We ran PBE force theorem, mean field on MnPd3H [Pm-3m] (transition: Curie) and found that its Curie temperature T_C in the mean-field approximation (force theorem) is 316 K.
We ran r2SCAN+U on La2CrO2Br4 [P21/m] and found that its cell volume per atom is 26 Å^3/atom.